First-principles data

| Formula | System | Method | Remark | IR intensity per cell with the field normal to the surface [km/mol] |
|---|---|---|---|---|
| clean 2×1-reconstructed Si(001) surface | band of the wag of SiH2 bonded to two Si (mixed with the twist of SiH2 bonded to two Si; one mode per cell) at the reacting site after the step Si2H6(g) → Si2H5* + H* (at the two atoms of one dimer (bare Si and bare Si)), A_cell = 2.4 nm² | GGA-PBEsol | not checked against measurements; the product may have lower forms | 1.0 |
| α-cristobalite SiO₂(101) surface with 4.9 single silanol groups per nm² | band of the rock of CH3 bonded to C (mixed with the skeletal bend at C bonded to three C and N; the 4th highest in wavenumber of 4 such; one mode per cell) at the reacting site after the step O-H* + Mo(NtBu)2(NMe2)2 → O-Mo(NtBu)2(NMe2)* + HNMe2, A_cell = 1.6 nm² | rev-vdW-DF2 | not checked against measurements; the product may have lower forms; less sure, as it couples to atoms that were held | 0.1 |
| NH₂/NH-terminated β-Si₃N₄(0001) (6.0 NH₂ nm⁻², 6.0 NH nm⁻²) | band of the Si-N stretch of NH2 bonded to Si (mixed with the motion of the slab's own bonds; one mode per cell) at the reacting site after the step N-H* + Hf(NEtMe)4 → N-Hf(NEtMe)3* + HNEtMe, A_cell = 1.5 nm² | GGA-PBEsol | not checked against measurements; the product may have lower forms | 5.2 |